Computed values

Task: estimate the B2GP-PLYP-D3(BJ)//ωB97X-D3(BJ) result for gaseous NiBr (name: nickel monobromide) (remark: not checked against measurements; the double hybrid and the other functionals disagree; a ground state's spin is unsure; an electronic state is unsure; not a one-electron transition, so may not be a spectrum's first strong band).
Answer: anion vertical detachment energy 0.87 eV

Q: What does B2GP-PLYP-D3(BJ)//ωB97X-D3(BJ) give for gaseous RuO3F (name: fluorotrioxoruthenium) (remark: not checked against measurements; the double hybrid and the other functionals disagree; spin-contaminated)?
A: The anion vertical detachment energy is 5.03 eV.

Task: estimate the B2GP-PLYP-D3(BJ)//ωB97X-D3(BJ) result for gaseous CrO2F (name: fluorodioxochromium) (remark: not checked against measurements).
Answer: anion vertical detachment energy 2.60 eV

Task: estimate the ωB97M-V//ωB97X-D3(BJ) result for gaseous FeH2(CO)2 (name: dicarbonyldihydridoiron) (remark: not checked against measurements; spin-contaminated).
Answer: anion vertical detachment energy 2.21 eV

Q: What does B2GP-PLYP-D3(BJ)//ωB97X-D3(BJ) give for gaseous CuCl(NMe3) (name: chloro(trimethylamine)copper) (remark: not checked against measurements; the ion is at best metastable)?
A: The anion vertical detachment energy is 0.63 eV.

Q: What does ωB97M-V//ωB97X-D3(BJ) give for gaseous Rh(acac)(C2H4)2 (name: (acetylacetonato)bis(ethylene)rhodium) (remark: not checked against measurements; spin-contaminated)?
A: The anion vertical detachment energy is 2.53 eV.

Task: estimate the r2SCAN-D4//ωB97X-D3(BJ) result for gaseous HfF2(OH)2 (name: difluorodihydroxohafnium) (remark: not checked against measurements; the ion is at best metastable).
Answer: anion vertical detachment energy 1.64 eV

Q: What does B2GP-PLYP-D3(BJ)//ωB97X-D3(BJ) give for gaseous Mo(EtCp)(CO) (name: carbonyl(ethylcyclopentadienyl)molybdenum) (remark: not checked against measurements; a ground state's spin is unsure; spin-contaminated; an electronic state is unsure)?
A: The anion vertical detachment energy is 0.83 eV.

Q: What does B2GP-PLYP-D3(BJ)//ωB97X-D3(BJ) give for gaseous Cu(nacnac)(NH3) (name: ammine(N,N'-dimethyl-2,4-pentanediiminato)copper) (remark: not checked against measurements; the ion is at best metastable)?
A: The anion vertical detachment energy (the anion is in loosely held pieces) is 0.26 eV.

Task: estimate the B2GP-PLYP-D3(BJ)//ωB97X-D3(BJ) result for gaseous OsO3F (name: fluorotrioxoosmium) (remark: not checked against measurements; spin-contaminated).
Answer: anion vertical detachment energy 4.66 eV

Q: What does r2SCAN-D4//ωB97X-D3(BJ) give for gaseous AlMe2(Me-amd) (name: (N,N'-dimethylacetamidinato)dimethylaluminium) (remark: not checked against measurements; the ion is at best metastable)?
A: The anion vertical detachment energy is 0.50 eV.

Task: estimate the ωB97M-V//ωB97X-D3(BJ) result for gaseous WF3(NH2) (name: amidotrifluorotungsten) (remark: not checked against measurements; spin-contaminated).
Answer: anion vertical detachment energy 1.79 eV

Q: What does B2GP-PLYP-D3(BJ)//ωB97X-D3(BJ) give for gaseous OsCp (name: (cyclopentadienyl)osmium) (remark: not checked against measurements; a ground state's spin is unsure)?
A: The anion vertical detachment energy is 0.75 eV.

Task: estimate the PBE0-D3(BJ)//ωB97X-D3(BJ) result for gaseous TaOI (name: iodooxotantalum) (remark: not checked against measurements; probably a little low, as the bonds to iodine come out too short).
Answer: anion vertical detachment energy 1.85 eV

Task: estimate the r2SCAN-D4//ωB97X-D3(BJ) result for gaseous AlH3(thf) (name: trihydrido(tetrahydrofuran)aluminium) (remark: not checked against measurements; the ion is at best metastable).
Answer: anion vertical detachment energy (the anion is in loosely held pieces) 1.44 eV

Task: estimate the ωB97M-V//ωB97X-D3(BJ) result for gaseous ClF3 (name: chlorine trifluoride) (remark: not checked against measurements; spin-contaminated).
Answer: anion vertical detachment energy 5.46 eV

Task: estimate the PBE0-D3(BJ)//ωB97X-D3(BJ) result for gaseous Ru(PH3) (name: (phosphine)ruthenium) (remark: not checked against measurements; a ground state's spin is unsure; an electronic state is unsure).
Answer: anion vertical detachment energy 0.53 eV

Q: What does ωB97M-V//ωB97X-D3(BJ) give for gaseous WS (name: tungsten monosulfide) (remark: not checked against measurements; a ground state's spin is unsure; spin-contaminated)?
A: The anion vertical detachment energy is 1.73 eV.

Q: What does ωB97M-V//ωB97X-D3(BJ) give for gaseous WCp(CO)(NO) (name: carbonyl(cyclopentadienyl)(nitrosyl)tungsten) (remark: not checked against measurements)?
A: The anion vertical detachment energy is 1.94 eV.

Q: What does B2GP-PLYP-D3(BJ)//ωB97X-D3(BJ) give for gaseous C3F3 (name: trifluoropropargyl radical) (remark: not checked against measurements; spin-contaminated)?
A: The anion vertical detachment energy is 3.03 eV.

Q: What does ωB97M-V//ωB97X-D3(BJ) give for gaseous GaH3(PMe3) (name: trihydrido(trimethylphosphine)gallium) (remark: not checked against measurements; the ion is at best metastable)?
A: The anion vertical detachment energy (the anion is in loosely held pieces) is 1.12 eV.

Q: What does r2SCAN-D4//ωB97X-D3(BJ) give for gaseous c-C4F6 (name: hexafluorocyclobutene) (remark: not checked against measurements)?
A: The anion vertical detachment energy is 2.19 eV.

Q: What does r2SCAN-D4//ωB97X-D3(BJ) give for gaseous CoCp(NH3) (name: ammine(cyclopentadienyl)cobalt) (remark: not checked against measurements; a structure keeps a stray imaginary mode; the ion is at best metastable)?
A: The anion vertical detachment energy (the anion is in loosely held pieces) is 1.49 eV.

Task: estimate the B2GP-PLYP-D3(BJ)//ωB97X-D3(BJ) result for gaseous W(NH2)2 (name: diamidotungsten) (remark: not checked against measurements).
Answer: anion vertical detachment energy 0.79 eV

Task: estimate the B2GP-PLYP-D3(BJ)//ωB97X-D3(BJ) result for gaseous Cu(NH2)2 (name: diamidocopper) (remark: not checked against measurements; the double hybrid and the other functionals disagree; an electronic state is unsure).
Answer: anion vertical detachment energy 3.30 eV

Q: What does r2SCAN-D4//ωB97X-D3(BJ) give for gaseous YCp (name: (cyclopentadienyl)yttrium) (remark: not checked against measurements)?
A: The anion vertical detachment energy is 0.88 eV.

Q: What does PBE0-D3(BJ)//ωB97X-D3(BJ) give for gaseous RhCp(NH3) (name: ammine(cyclopentadienyl)rhodium) (remark: not checked against measurements; the ion is at best metastable)?
A: The anion vertical detachment energy (the anion is rearranged) is 0.58 eV.

Q: What does CCSD(T)//ωB97X-D3(BJ) give for gaseous RhOF2 (name: difluorooxorhodium) (remark: not checked against measurements; spin-contaminated)?
A: The anion vertical detachment energy is 3.90 eV.

Task: estimate the PBE0-D3(BJ)//ωB97X-D3(BJ) result for gaseous ReO (name: rhenium monoxide) (remark: not checked against measurements).
Answer: anion vertical detachment energy 1.63 eV

Q: What does r2SCAN-D4//ωB97X-D3(BJ) give for gaseous c-C5HF7 (name: 1,3,3,4,4,5,5-heptafluorocyclopentene) (remark: not checked against measurements)?
A: The anion vertical detachment energy is 1.85 eV.

Q: What does ωB97M-V//ωB97X-D3(BJ) give for gaseous SeH(OtBu) (name: (tert-butoxo)hydridoselenium) (remark: not checked against measurements; spin-contaminated)?
A: The anion vertical detachment energy is 2.27 eV.

Task: estimate the PBE0-D3(BJ)//ωB97X-D3(BJ) result for gaseous H2S2 (name: disulfane) (remark: not checked against measurements).
Answer: anion vertical detachment energy 2.33 eV